Q: What does HSE give for tetragonal Cd$_{10}$P$_{2}$O$_{4}$S$_{9}$F$_{4}$ (I-4, #82)?
A: The calculated band gap is 2.31 eV.

Task: estimate the r2SCAN+rVV10 result for tetragonal Tl$_{4}$SeCl$_{2}$ (I-42d, #122).
Answer: shear modulus μ 10 GPa and Young modulus 26 GPa

Q: What does r2SCAN+D4 give for orthorhombic BiCu$_{2}$SbS$_{4}$ (Pmc2$_{1}$, #26)?
A: The ρ$_{calc}$ is 5.78 g/cm^3 and the E$_{compound}$ − E$_{competing}$ phases is 20 meV/atom.

Task: estimate the r²SCAN result for orthorhombic MnAl$_{2}$Ge (Cmcm, #63).
Answer: shear modulus μ 73 GPa and Young modulus 177 GPa

Task: estimate the evGW0 result for monoclinic Ge$_{3}$I$_{4}$Br$_{2}$ (C2/m, #12).
Answer: calculated band gap 3.01 eV

Task: estimate the RPBE result for the monoclinic Pd$_{5}$CuAu$_{3}$In (0 0 1) surface (C2/m, #12).
Answer: RPBE ΔE$_{ads}$(*O) 1.72 eV, ΔE_OH* (RPBE) 0.99 eV and RPBE adsorption energy difference ΔE_O − ΔE_OH 0.72 eV

Q: What does LDA give for monoclinic Pd$_{5}$Hg (C2/m, #12)?
A: The mean atomic volume is 14.9 Å³ per atom.

Task: estimate the r²SCAN result for the triclinic CdAl$_{3}$PbAs$_{5}$ (0 1 0) surface (P1, #1).
Answer: E$_{surf}$ 0.74 J/m2